r2SCAN ΔSCF run on non-crystalline In–Ga–Zn oxide with [In]:[Ga]:[Zn] = 2:1:2, O atom (neighbours Ga at 1.84 Å (which has 4 O), Zn at 1.97 Å (3 O), In at 2.08 Å (4 O); 2.7 Å from the defect) at an O vacancy holding one H (charge +1; as H on metal; the missing O was bonded to 2 In and 1 Zn; nearest metals In at 2.0 Å, Zn at 2.1 Å, In at 2.1 Å, Zn at 2.9 Å and Ga at 3.6 Å) (remark: not checked against measurements; a learned potential made the glass; without the cell's charged background, about 0.2 eV higher per unit of positive charge) finished: O 1s core-level shift (CLS) from the mean O binding energy in the pristine film = 0.30 eV
r2SCAN ΔSCF run on amorphous oxide of In and Zn in the atomic ratio 5:1, O atom (neighbours In at 2.13 Å (which has 5 O), In at 2.16 Å (5 O), In at 2.28 Å (6 O), In at 2.38 Å (5 O); 2.61 Å from the defect) at interstitial H (charge -1; as H on metal; nearest metals In at 1.9 Å, In at 1.9 Å, In at 2.3 Å, In at 3.0 Å and Zn at 3.6 Å) (remark: not checked against measurements; a learned potential made the glass; usually not the lowest form at this charge; without the cell's charged background, about 0.2 eV higher per unit of positive charge) finished: O 1s core-level shift (CLS) from the mean O binding energy in the pristine film = -0.42 eV